Simulation summary

| formula | case | theory | remark | result |
|---|---|---|---|---|
| stepped silicon (001)-(2×1) surface, nonrebonded SB edge structure, all other surface sites capped by H | reaction SiHCl3(g) → SiCl3* + H* (dissociative adsorption) at two neighbouring atoms of a step's edge (bare Si and bare Si), slab model with a 4.73 nm² lateral cell | rev-vdW-DF2//r2SCAN+rVV10 | not checked against measurements | adsorption energy before reaction (negative if bound) -0.38 eV; reaction energy (from the separated reactants to the product) -2.22 eV |
| AlMe3 adsorbed on fluorinated α-Al2O3(0001), with 15.3 bridging F per nm² | coverage 0.73 × 10¹⁴ cm⁻², molecular state | r2SCAN+rVV10 | - | deformation energy of the surface 0.02 eV; deformation energy of the adsorbate 0.02 eV; interaction energy of the deformed adsorbate and surface -0.44 eV; nonlocal dispersion term of the adsorption energy -0.28 eV |
| low-density amorphous InGaZnO4 (5.53 g/cm³) | O atom (bonded to 2 In and 2 Ga at 1.88 to 2.24 Å), undefected host, quenched structure no. 8 | LAK on r2SCAN geometries | such values missed their lab check; a learned potential made the glass | quadrupole coupling C_Q of ¹⁷O 2.50 MHz |
| gaseous RuI2(CO)3⁺ | doublet, rearranged, cation of: tricarbonyldiiodoruthenium | ωB97X-D3(BJ) | - | zero-point energy 0.754 eV |